[r2SCAN+rVV10] Bi6TeO12 (space group R-3), at 300 K: frequency ω at which the normalized cumulative κL of 100 nm grains reaches 50% = 42 cm^-1, frequency ω at which the normalized cumulative κL of 100 nm grains reaches 90% = 158 cm^-1
[DFT (r2SCAN)] CuAu-I-type Ga2SbAs, Ga 2p core level, reference: gallium, in space group 64: binding energy relative to the valence band maximum = 1116.83 eV, chemical shift of the core level = 0.43 eV, initial-state core-level shift = -0.02 eV, relaxation contribution to the binding energy shift = 0.45 eV
[HSE06 with spin–orbit coupling] CdSe (cadmium(II) selenide) (space group P6_3mc), n-type carriers: maximum PF/τ at 300 K = 1.3 ×10¹⁰ W/(m K² s), maximum PF/τ at 600 K = 3.6 ×10¹⁰ W/(m K² s), maximum PF/τ at 900 K = 6.6 ×10¹⁰ W/(m K² s)
[DFT (r2SCAN)] VCu2RbS4 (space group Ama2) (remark: signs depend on the cell's orientation): second-harmonic generation coefficient d33 = -9.85 pm/V, second-harmonic generation coefficient d32 = -8.78 pm/V, second-harmonic generation coefficient d31 = 6.02 pm/V
[DFT (r2SCAN)] Mn2SrS4 (space group Fdd2): 1D u_rms(Sr) at 0 K = 0.046 Å, 1D u_rms(Mn) at 0 K = 0.047 Å, 1D u_rms(S) at 0 K = 0.055 Å
[DFT (r2SCAN)] AlGaLa2O6 (space group C2/m), at 600 K: upper cut-off frequency enclosing 50% of the integrated spectral thermal conductivity κ(ω) = 95 cm^-1, upper cut-off frequency enclosing 90% of the integrated spectral thermal conductivity κ(ω) = 503 cm^-1
[DFT (r2SCAN)] InCu2BS4 (space group I-4): electron Fröhlich parameter αe = 0.311, stabilisation energy of the electron polaron = 11 meV, electron polaron mass = 0.24 m_0, average energy of the polar longitudinal-optic modes = 36 meV
[r2SCAN+rVV10 and r2SCAN] Ba6Te5S (space group C2/m): hole Fröhlich coupling constant = 2.30, h⁺ polaron binding energy = 45 meV, effective mass of the hole polaron = 0.99 m_0, average energy of the polar longitudinal-optic modes = 19 meV